Calculations on Al2GaSb3 (#156) (P = 8 GPa) with PET-OMAD-S (machine-learned potential) yield a mean lattice thermal conductivity at 300 K of 11.94 W/(m K), a lattice thermal conductivity across the c axis at 300 K of 12.93 W/(m K), a lattice thermal conductivity along the c axis at 300 K of 9.963 W/(m K) and a mean lattice thermal conductivity at 300 K with a single isotope of each element of 12.07 W/(m K).

With PET-MAD-S 1.6 (machine-learned potential), we obtain for GaIn5P5As (#25) a mean lattice thermal conductivity at 300 K of 24.64 W/(m K) and a mean lattice thermal conductivity at 300 K with a single isotope of each element of 24.79 W/(m K).

With PET-MAD-S 1.6 (machine-learned potential), we obtain for Al2BPAs2 (#156) (P = 6 GPa) a mean lattice thermal conductivity at 300 K of 29.84 W/(m K), a lattice thermal conductivity across the c axis at 300 K of 30.99 W/(m K), a lattice thermal conductivity along the c axis at 300 K of 27.55 W/(m K) and a mean lattice thermal conductivity at 300 K with a single isotope of each element of 29.91 W/(m K).

With PET-OMat-S (machine-learned potential), we obtain for Mg6Ca2SrSb6 (#162) a mean lattice thermal conductivity at 300 K of 3.768 W/(m K), a lattice thermal conductivity across the c axis at 300 K of 3.901 W/(m K), a lattice thermal conductivity along the c axis at 300 K of 3.502 W/(m K) and a mean lattice thermal conductivity at 300 K with a single isotope of each element of 3.803 W/(m K).

With DFT (r2SCAN), we obtain for cristobalite-type PNO (#24) (remark: doubtful: two programs disagree under PBEsol) a mean lattice thermal conductivity at 300 K of 59.73 W/(m K) and a mean lattice thermal conductivity at 300 K with a single isotope of each element of 59.80 W/(m K).

Calculations on 2H-CuGaO2 (P63/mmc) with DFT (r2SCAN) yield a mean lattice thermal conductivity at 300 K of 31.44 W/(m K), a lattice thermal conductivity across the c axis at 300 K of 24.67 W/(m K), a lattice thermal conductivity along the c axis at 300 K of 44.98 W/(m K) and a mean lattice thermal conductivity at 300 K with a single isotope of each element of 31.98 W/(m K).

With PET-MAD-S 1.6 (machine-learned potential), we obtain for α-boron suboxide a mean lattice thermal conductivity at 300 K of 140.5 W/(m K), a lattice thermal conductivity across the c axis at 300 K of 153.2 W/(m K), a lattice thermal conductivity along the c axis at 300 K of 115.0 W/(m K) and a mean lattice thermal conductivity at 300 K with a single isotope of each element of 159.6 W/(m K).

With DFT (r2SCAN), we obtain for cubic indium phosphide (#216) a mean lattice thermal conductivity at 300 K of 78.07 W/(m K) and a mean lattice thermal conductivity at 300 K with a single isotope of each element of 78.91 W/(m K). When InP (F-43m) is measured, the thermal conductivity is 68 W/(m K) (zincblende, 298 K).